{"compound": "W", "space_group": "Pm-3n", "system": "I–vacancy complex, most stable of the inequivalent W sites, vacancies equilibrated, in HI/H2 at 1 bar each, assuming no compound precipitates", "method": "RPBE on rescaled r2SCAN geometries", "remark": "not checked against measurements", "log₁₀ ceq (dissolved I atoms per host atom, T = 100 °C)": -76.5, "log₁₀ ceq (dissolved I atoms per host atom, T = 400 °C)": -44.7, "log₁₀ ceq (dissolved I atoms per host atom, T = 800 °C)": -29.9}
{"compound": "TaN", "space_group": "P-62m", "system": "I interstitial defect, I pushes one N aside and takes its lattice position, I2 atmosphere at 1 bar, barring compound formation", "method": "RPBE on rescaled r2SCAN geometries", "remark": "not checked against measurements; the small cell strains the interstitial, raising its energy", "log₁₀ ceq (dissolved I atoms per host atom, T = 100 °C)": -172.2, "log₁₀ ceq (dissolved I atoms per host atom, T = 400 °C)": -97.8, "log₁₀ ceq (dissolved I atoms per host atom, T = 800 °C)": -63.3}